First-principles data

[r²SCAN] am-Ga2O3, Ga atom (bonded to 4 O; 3.70 Å from the defect) at an O vacancy holding one H (charge +1; as H on metal; the missing O was bonded to 3 Ga; nearest metals Ga at 1.8 Å, Ga at 2.2 Å, Ga at 2.3 Å, Ga at 3.1 Å and Ga at 3.6 Å) (remark: not checked against measurements; a learned potential made the glass; without the cell's charged background, about 0.2 eV higher per unit of positive charge; with the core hole its sign may differ): initial-state ΔBE(Ga 1s) vs. the Ga mean in the defect-free film = 0.25 eV, initial-state ΔBE(Ga 1s) vs. the same atom without the defect = 0.12 eV
[r²SCAN] amorphous Ga-Zn oxide (Ga:Zn = 5:1), Ga atom (bonded to 4 O; 3.00 Å from the defect) at an O vacancy (charge +2; the missing O was bonded to 3 Ga; nearest metals Ga at 2.3 Å, Ga at 2.3 Å, Ga at 2.9 Å, Ga at 3.0 Å and Zn at 3.3 Å) (remark: not checked against measurements; a learned potential made the glass; includes a lasting rearrangement of the glass; without the cell's charged background, about 0.2 eV higher per unit of positive charge; with the core hole its sign may differ): initial-state ΔBE(Ga 1s) vs. the Ga mean in the defect-free film = 0.10 eV, initial-state ΔBE(Ga 1s) vs. the same atom without the defect = -0.15 eV
[r²SCAN] amorphous phase of In-Ga-Zn-O with 1:4:1 cation stoichiometry, Ga atom (bonded to 5 O; 3.08 Å from the defect) at interstitial H (charge -1; as H on metal; nearest metals Ga at 1.6 Å, Zn at 2.7 Å, Ga at 3.1 Å, Ga at 3.2 Å and Zn at 3.3 Å) (remark: not checked against measurements; a learned potential made the glass; usually not the lowest form at this charge; without the cell's charged background, about 0.2 eV higher per unit of positive charge; with the core hole its sign may differ): initial-state ΔBE(Ga 1s) vs. the Ga mean in the defect-free film = -0.26 eV, initial-state ΔBE(Ga 1s) vs. the same atom without the defect = -0.09 eV
[r²SCAN] amorphous oxide of In and Ga in the atomic ratio 1:2, Ga atom (bonded to 4 O; 3.82 Å from the defect) at an O vacancy (charge 0; the missing O was bonded to 1 In and 2 Ga; nearest metals Ga at 1.5 Å, In at 1.5 Å, Ga at 2.5 Å, Ga at 3.3 Å and In at 3.4 Å) (remark: not checked against measurements; a learned potential made the glass; with the core hole its sign may differ): initial-state ΔBE(Ga 1s) vs. the Ga mean in the defect-free film = -0.06 eV, initial-state ΔBE(Ga 1s) vs. the same atom without the defect = 0.07 eV
[r²SCAN] amorphous oxide of In and Ga in the atomic ratio 1:5, Ga atom (bonded to 4 O; 3.68 Å from the defect) at an O vacancy (charge 0; the missing O was bonded to 3 Ga; nearest metals Ga at 1.4 Å, Ga at 1.8 Å, Ga at 2.2 Å, Ga at 3.4 Å and Ga at 3.4 Å) (remark: not checked against measurements; a learned potential made the glass; with the core hole its sign may differ): initial-state ΔBE(Ga 1s) vs. the Ga mean in the defect-free film = 0.10 eV, initial-state ΔBE(Ga 1s) vs. the same atom without the defect = 0.08 eV
[r²SCAN] amorphous phase of In-Ga-Zn-O with 2:3:1 cation stoichiometry, Ga atom (bonded to 5 O; 3.96 Å from the defect) at an O vacancy holding one H (charge -1; as H on metal; the missing O was bonded to 2 In, 1 Ga and 1 Zn; nearest metals In at 1.7 Å, Zn at 2.2 Å, Ga at 2.3 Å, In at 3.1 Å and Ga at 3.4 Å) (remark: not checked against measurements; a learned potential made the glass; it may ionize in a larger cell; metals trap two of the electrons, and in HSE06 such forms are almost never as stable as charge +1; without the cell's charged background, about 0.2 eV higher per unit of positive charge; with the core hole its sign may differ): initial-state ΔBE(Ga 1s) vs. the Ga mean in the defect-free film = -0.35 eV, initial-state ΔBE(Ga 1s) vs. the same atom without the defect = 0.27 eV
[r²SCAN] amorphous oxide of In and Ga in the atomic ratio 2:1, Ga atom (bonded to 4 O; 2.51 Å from the defect) at interstitial H (charge -1; as H on metal; nearest metals Ga at 1.8 Å, In at 1.9 Å, Ga at 2.5 Å, Ga at 2.9 Å and Ga at 3.1 Å) (remark: not checked against measurements; a learned potential made the glass; usually not the lowest form at this charge; without the cell's charged background, about 0.2 eV higher per unit of positive charge; with the core hole its sign may differ): initial-state ΔBE(Ga 1s) vs. the Ga mean in the defect-free film = 0.14 eV, initial-state ΔBE(Ga 1s) vs. the same atom without the defect = 0.04 eV
[r²SCAN] amorphous oxide of Ga and Zn in the atomic ratio 1:2, Ga atom (bonded to 4 O; 3.65 Å from the defect) at an O vacancy holding one H (charge +1; as H on metal; the missing O was bonded to 1 Ga and 2 Zn; nearest metals Ga at 1.8 Å, Zn at 1.9 Å, Zn at 2.6 Å, Zn at 3.4 Å and Ga at 3.4 Å) (remark: not checked against measurements; a learned potential made the glass; without the cell's charged background, about 0.2 eV higher per unit of positive charge; with the core hole its sign may differ): initial-state ΔBE(Ga 1s) vs. the Ga mean in the defect-free film = 0.27 eV, initial-state ΔBE(Ga 1s) vs. the same atom without the defect = 0.10 eV